{"compound": "adsorbate-free Ta(110)", "system": "C atom (in C2H6N; bonded to 3 H and N; one of 2 alike) of the adsorbed product of the step Ti(NMe2)4 → Ti(NMe2)3* + NMe2*, adsorption density 0.81 nm⁻²", "method": "RPBE ΔSCF on r2SCAN+rVV10 geometries", "remark": "its lab check passed, but had no case like this; the product may have lower forms", "binding energy of the C 1s photoemission line (zero at the Fermi level, calibrated using one measured line) [eV]": 285.43}
{"compound": "ZrO2:(Sr,Nb) in the polar Pca2₁ phase, on 3.12% and 6.25% of cation sites respectively", "system": "0 GPa, Zr29Nb2SrO64 quasirandom supercell, single configuration, single domain, 1-axis on the long axis, 3-axis on the polarization vector as defined from cubic fluorite", "method": "hybrid DFT (HSE06)", "remark": "not checked against measurements", "piezoelectric tensor component e33 [C/m²]": -1.50, "piezoelectric tensor component e31 [C/m²]": -2.49, "piezoelectric tensor component e32 [C/m²]": -1.95, "piezoelectric tensor component e15 [C/m²]": -0.34, "piezoelectric tensor component e24 [C/m²]": 0.74}
{"compound": "the Σ5 (310)[001] symmetric tilt grain boundary in bcc Mo", "system": "pulled along its normal at 0 K with the lateral lattice held, 52-site bicrystal 5.2 Å across at its narrowest with boundaries 13 Å apart, 520 eV cutoff, strain counted from the clean bicrystal's length, tension positive", "method": "RPBE", "remark": "not fully relaxed", "tensile stress at 11.25% strain [GPa]": 16.7, "tensile stress at 12% strain [GPa]": 16.3}
{"compound": "Ge (Fd-3m) with Cd on 0.781% of the Ge sites (3.4×10²⁰ cm⁻³)", "system": "periodic array of neutral dopants, at the undoped r2SCAN lattice, no spin-orbit coupling, conduction band edge taken at L", "method": "TASK on r2SCAN geometries", "remark": "the same calculation in HSE06 missed its lab check; the band edge that is followed isn't the host's outermost in this method", "calculated band gap change of the undoped host at the same hole concentration in a jellium background [eV]": 0.008}
{"compound": "Si32C16O48H32 supercell representing OSG (SiCOH) with one CH2 bridge per three oxygen bridges", "system": "reaction Si-C + H2S → Si-SH + H-C of one molecule with one Si-C bond, 1.87 Å Si–C bond, the one site taken for a low TS, attacked Si neighbours 2 O and 2 C, leaving C neighbours 2 H and 2 Si, 109°, 110° and 111° to the bond, molecule absent", "method": "r2SCAN+rVV10", "remark": "the glass is a bond-switching model", "net Bader charge of the silicon atom under attack [e]": 3.04, "net atomic charge of the leaving C from Bader analysis [e]": -1.44}
{"compound": "exchange reaction InHF2(g) + AlH3(g) → InH2F(g) + AlH2F(g)", "method": "ωB97M-V//ωB97X-D3(BJ)", "remark": "not checked against measurements", "ΔH_rxn at 298 K [kJ mol⁻¹]": -134.3, "ΔG_rxn (100 °C, 1 bar) [kJ mol⁻¹]": -137.1, "ΔG_rxn (200 °C, 1 bar) [kJ mol⁻¹]": -137.8, "ΔG_rxn (300 °C, 1 bar) [kJ mol⁻¹]": -138.5, "ΔG_rxn (400 °C, 1 bar) [kJ mol⁻¹]": -139.2}
{"compound": "Sn-N bond breaking by aqueous HF etchant on surface-oxidized Sn nitride (surface cluster model SnF3-NHSn(OH)3)", "system": "1 M etchant, 3 more waters treated explicitly, bond from the metal to the incoming group forms first", "method": "r2SCAN-D4/SMD//B3LYP-D4", "remark": "this method missed its lab check; the change with temperature is unreliable; rough, as its top isn't a saddle; the metal has fewer neighbors than in many solids, so may react far more easily than its film; the metal may hold too few waters; ωB97M-V's barriers on metals are below measured ones; forms with a further bridge, which can be much lower, were left out", "log10 of the Eyring rate constant per bond (s⁻¹) at 80 °C and 1 M etchant": -1.9}
{"compound": "In-Ga-Zn oxide (amorphous, 1:3:6 metal atomic ratio)", "system": "Zn atom (neighbours O at 1.94, 1.96, 2.03 and 2.08 Å; nearest metal Zn at 2.90 Å; 4.67 Å from the defect) at an O vacancy holding one H (charge 0; as H on metal; the missing O was bonded to 3 In and 1 Zn; nearest metals Zn at 2.3 Å, In at 2.3 Å, In at 2.3 Å, In at 2.6 Å and In at 3.0 Å)", "method": "HSE06 on r2SCAN geometries", "remark": "not checked against measurements; a learned potential made the glass; it may ionize in a larger cell; the isotropic part lacks core polarization; this form is never the stable one in HSE06", "contact hyperfine coupling to the Zn-67 nucleus [MHz]": 44.5, "⁶⁷Zn hyperfine tensor eigenvalue closest to zero [MHz]": 43.2, "principal ⁶⁷Zn HFCC (middle in magnitude) [MHz]": 43.6, "principal value of A(⁶⁷Zn) with the largest magnitude [MHz]": 46.5}
{"compound": "HfO2:(Ca,Ta) in the polar Pca2₁ phase, on 6.25% and 12.5% of cation sites respectively", "system": "cell relaxed to zero stress, single Hf26Ta4Ca2O64 SQS, all units switched together via the tetragonal structure", "method": "r2SCAN+rVV10", "remark": "not checked against measurements", "polarization reversal barrier [meV per formula unit]": 68.9, "E_reversed − E_initial (dopants fixed in place) [meV per formula unit]": -14.8, "half of the polarisation reversal 2P_s along the c-axis [μC/cm2]": 53.3}
{"compound": "h-boron nitride", "system": "Si–Be defect pair (Si_B–Be_B), at the measured lattice, charge +1, spin 1/2, about C1 symmetry, nucleus: N with 3 B at 1.44 to 1.48 Å, 2.51 Å from the atom with the most spin", "method": "hybrid DFT (HSE06)", "¹⁴N Fermi contact hyperfine constant [MHz]": 2.24, "¹⁴N anisotropic hyperfine constant b (A∥ = a + 2b) [MHz]": 3.07, "¹⁴N nuclear quadrupole coupling constant [MHz]": -0.30, "η": 0.65, "integrated spin magnetization in the atom's Voronoi volume [electrons]": 0.059, "integrated s spin density inside the atomic PAW sphere [electrons]": 0.002}
{"compound": "amorphous SiO2 on amorphous InGaZnO4", "system": "In atom (bonded to 5 O at 2.02 to 2.15 Å; 4.2 Å from the defect's centre; 4.7 Å into the amorphous InGaZnO4 from the interface) at interstitial O (charge +1; spin moment 1 μB; 2.7 Å into the amorphous InGaZnO4 from the interface) in a stack", "method": "HSE06 ΔSCF", "remark": "atoms' shifts narrowly missed their lab check; one small model of the interface; the mean of any spin-split line; includes a wider rearrangement of the stack", "ΔEB(In 3d) referenced to the average line position inside the a-InGaZnO4 layer without the defect [eV]": 0.04}
{"compound": "zinc-blende GaAs", "space_group": "F-43m", "system": "Si on As's site next to a vacancy of Ga, in its lowest form at each charge", "method": "hybrid DFT (HSE06)", "remark": "the pair may not be bound", "ΔEf (q = -3, EF = E_VBM) at a hydrostatic volume change ΔV/V0 = -1.5% [meV]": -100, "ΔEf (q = -3, EF = E_VBM) at a hydrostatic volume change ΔV/V0 = +1.5% [meV]": 76, "strain-induced change in formation energy of the defect in charge state -3 with the Fermi level at the valence band maximum, most favourable orientation, (001) biaxial strain of -2% [meV]": -442, "ΔE_form (-1% strain, uniaxial stress ∥ [110], q = -3, EF at VBM, most stable orientation) [meV]": -240, "ΔE_form (+1% strain, uniaxial stress ∥ [110], q = -3, EF at VBM, most stable orientation) [meV]": -93}